Compound; Symmetry; Case; lab value; Theory; Result
Hf6MoSi; Pm-3; -; -; DFT-r2SCAN; "crystal density 12.52 g cm⁻³; average nearest-neighbor distance 2.780 Å; unit-cell parameter a 5.412 Å; average Mo-site bond length (12 nearest neighbors) 3.023 Å"
NaAu3ZrSe2S2; Cmm2; -; -; DFT-r2SCAN; "crystal density 6.736 g cm⁻³; average nearest-neighbor distance 2.535 Å; lattice constant b 8.824 Å; length of lattice vector c 6.109 Å; average Au-site bond length (4 nearest neighbors) 2.607 Å"
aluminum indium telluride (AlInTe3); #160; -; -; HSE06+D3; "crystal density 5.530 g cm⁻³; average nearest-neighbor distance 2.760 Å; unit-cell parameter a 4.168 Å; length of lattice vector c 31.41 Å; Te-site bond distance averaged over the first neighbor shell 2.806 Å"
MgCdBe2S4; P3m1; -; -; DFT-HSE06; "crystal density 3.111 g cm⁻³; average nearest-neighbor distance 2.227 Å; unit-cell parameter a 3.717 Å; length of lattice vector c 12.62 Å; average S-site bond length (4 nearest neighbors) 2.317 Å"
Ga2B4N5Sb; P3m1; -; -; r2SCAN+rVV10; "crystal density 4.722 g cm⁻³; average nearest-neighbor distance 1.808 Å; unit-cell parameter a 2.697 Å; length of lattice vector c 20.90 Å; average Sb-site bond length (3 nearest neighbors) 2.212 Å"
C4Cl3CoO4Si; #146; -; -; HSE06+D3; "crystal density 1.952 g cm⁻³; average nearest-neighbor distance 1.469 Å; unit-cell parameter a 10.02 Å; length of lattice vector c 8.971 Å; average Si-site bond length (4 nearest neighbors) 2.105 Å"
potassium silver gold sulfide (K2AgAuS2); #187; P-6m2 order with 50% unlike pairs; -; DFT-PBEsol; "crystal density 5.096 g cm⁻³; average nearest-neighbor distance 2.756 Å; unit-cell parameter a 8.531 Å; length of lattice vector c 9.246 Å"
rock-salt ZnTe; #225; -; ZnTe (F-43m): density 5.7 g/cm³ (300 K); DFT-PBEsol; "crystal density 7.109 g cm⁻³; average nearest-neighbor distance 2.825 Å; unit-cell parameter a 5.649 Å; average Zn-site bond length (6 nearest neighbors) 2.825 Å"
intermetallic Rh2Pt3; #166; -; -; DFT-r2SCAN; "crystal density 17.83 g cm⁻³; average nearest-neighbor distance 2.702 Å; unit-cell parameter a 2.747 Å; length of lattice vector c 33.84 Å; average Rh-site bond length (12 nearest neighbors) 2.719 Å"
Rb2TiClBr5; #107; -; -; DFT-HSE06; "crystal density 3.623 g cm⁻³; average nearest-neighbor distance 2.743 Å; unit-cell parameter a 7.541 Å; length of lattice vector c 10.54 Å; average Ti-site bond length (6 nearest neighbors) 2.479 Å"
KTlMnSnI6; #146; -; -; DFT-HSE06; "crystal density 4.693 g cm⁻³; average nearest-neighbor distance 3.076 Å; unit-cell parameter a 8.387 Å; length of lattice vector c 20.54 Å; average K-site bond length (6 nearest neighbors) 3.611 Å"
L12 AgCu3; #221; -; -; DFT-r2SCAN; "crystal density 9.578 g cm⁻³; average nearest-neighbor distance 2.635 Å; unit-cell parameter a 3.727 Å; average Ag-site bond length (12 nearest neighbors) 2.635 Å"